DFT results

r²SCAN run on tetragonal As4 Cu1 Sc1 Si2 (110) surface [I4̄, No. 82] finished: γ_surf = 0.72 J m-2
r²SCAN run on monoclinic N3 Ti3 Zr1 (101) surface [Cm, No. 8] finished: γ_surf = 1.80 J m-2
r2SCAN+rVV10 run on tetragonal Bi2 Ga2 Sn1 (112) surface [I4/mmm, No. 139] (remark: perhaps lowered by a distortion) finished: γ_surf = 0.41 J m-2
r2SCAN+U run on orthorhombic Nb2 O6 Ti1 V2 (310) surface [Cmcm, No. 63] finished: γ_surf = 1.74 J m-2
r2SCAN+rVV10 run on monoclinic lanthanum disulfide (112) surface finished: γ_surf = 0.88 J m-2
r2SCAN+U run on NaBi2SbO6 [Pa-3], (100) surface finished: γ_surf = 0.99 J m-2
r²SCAN run on tetragonal germanium dioxide (110) surface [I4/m, No. 87] finished: γ_surf = 0.71 J m-2
r2SCAN+rVV10 run on triclinic Al2 Bi1 P2 S8 Sb1 Te1 (001) surface [P1, No. 1] finished: γ_surf = 0.11 J m-2
r²SCAN run on tetragonal Al1 Ge1 In1 Sb4 Zn1 (102) surface [I4̄, No. 82] finished: γ_surf = 0.56 J m-2
r²SCAN run on Fe2Pd [Fd-3m], (331) surface finished: γ_surf = 2.11 J m-2
r2SCAN+U run on triclinic Cs7 Cu7 O16 (011̄) surface [P1̄, No. 2] finished: γ_surf = 0.15 J m-2
r²SCAN run on tetragonal Cu1 Ti1 V2 (104) surface [P4/nmm, No. 129] finished: γ_surf = 2.23 J m-2
r2SCAN+rVV10 run on orthorhombic F3 Pb1 Tl1 (100) surface [Pnma, No. 62] finished: γ_surf = 0.20 J m-2
r²SCAN run on HoB12 [Fm-3m], (110) surface finished: γ_surf = 2.68 J m-2
r²SCAN run on orthorhombic B2 Ni1 W1 (111) surface [Pmma, No. 51], spin-restricted finished: γ_surf = 2.36 J m-2
r2SCAN+rVV10 run on hexagonal Cd1 Hg1 K2 Sb2 (112̄3) surface [P6̄m2, No. 187] finished: γ_surf = 0.50 J m-2
r2SCAN+rVV10 run on cubic Mg3 O4 Zn1 (110) surface [Pm3̄m, No. 221] finished: γ_surf = 1.83 J m-2
r2SCAN+rVV10 run on monoclinic Na2 Nb1 Se3 (131) surface [C2/m, No. 12] finished: γ_surf = 0.45 J m-2
r²SCAN run on BeTe [P42/mnm], (001) surface finished: γ_surf = 0.35 J m-2
r²SCAN run on trigonal Mo4 N3 Re1 (0001) surface [P3m1, No. 156] finished: γ_surf = 2.21 J m-2
r²SCAN run on monoclinic Li3 Lu4 Na3 O9 (103̄) surface [P2₁/m, No. 11] finished: γ_surf = 0.84 J m-2
r²SCAN run on cubic K2 O3 Sn2 (310) surface [I2₁3, No. 199] (remark: may be polar) finished: γ_surf = 0.59 J m-2
r2SCAN+rVV10 run on hexagonal Mo1 Se2 Te2 W1 (0001) surface [P6̄m2, No. 187] finished: γ_surf = 0.20 J m-2
r²SCAN run on orthorhombic N4 W2 Zr1 (130) surface [Pnnm, No. 58] finished: γ_surf = 2.42 J m-2